The S_{Te} defect (site 4 of 4) in Ge2Ni11Te4 in P4mm (doped with 12.5% sulfur) was studied in PBE+D3(BJ), where its mean density of states in a window of roughly ±0.4 eV centred on EF equals 0.649 states/eV per atom.

rock-salt NTi in Fm-3m was studied in DFT-LDA, where its mean density of states in a window of roughly ±0.4 eV centred on EF equals 0.396 states/eV per atom.

W substituting for Ti in TiMoAl4 in Amm2 (under -1% of biaxial strain in the (010) plane (on the ordered crystal's own axes), 25% W) was studied in DFT (PBE), where its mean density of states in a window of roughly ±0.4 eV centred on EF equals 0.615 states/eV per atom.

Within DFT-LDA, BaGe3 in R-3m (remark: doubtful) is found to have a mean density of states in a window of roughly ±0.4 eV centred on EF of 0.425 states/eV per atom.

Within DFT (PBEsol), SbTi3 in Pm-3n is found to have a mean density of states in a window of roughly ±0.4 eV centred on EF of 1.482 states/eV per atom.

The v_{W}^{0} defect (site 1 of 2) in ordered W0.75Mo0.25Si2 in P2/m (calculated in a cell of 24 atoms) was studied in r2SCAN+D3(BJ), where its mean density of states in a window of roughly ±0.4 eV centred on EF equals 0.091 states/eV per atom.

CuSSeV in Pmm2 was studied in DFT (PBEsol), where its mean density of states in a window of roughly ±0.4 eV centred on EF equals 0.455 states/eV per atom, its spin polarization P close to the Fermi level equals 91.67 %, its G_VRH equals 15.45 GPa, its Young's modulus E in the Hill approximation equals 43.67 GPa, its max. atomic spin moment ms equals 1.817 μ_B and its Poisson's ratio (Hill) equals 0.414.

FeIn2S4 in I4_1/amd was studied in r2SCAN meta-GGA, where its mean density of states in a window of roughly ±0.4 eV centred on EF equals 0.310 states/eV per atom, its spin polarization P close to the Fermi level equals -99.91 % and its max. atomic spin moment ms equals 3.254 μ_B.

Within DFT (PBEsol), S substituting for As in CdGePAs in R3m (1 in 7) is found to have a mean density of states in a window of roughly ±0.4 eV centred on EF of 0.348 states/eV per atom.

The N_{C} defect in C2CrSc in P6_3/mmc (1/16 substitution) was studied in TPSS, where its mean density of states in a window of roughly ±0.4 eV centred on EF equals 0.502 states/eV per atom.

Within LDA (VWN), the Pt_{Pd} defect in Pd in Fm-3m (1/27 substitution) (remark: doubtful) is found to have a mean density of states in a window of roughly ±0.4 eV centred on EF of 1.567 states/eV per atom.

The In_{Al}^{0} defect (next to 3 N and 1 P) in Al3In3N4P2 in P3m1 (calculated in a cell of 36 atoms) was studied in rSCAN, where its mean density of states in a window of roughly ±0.4 eV centred on EF equals 0.073 states/eV per atom.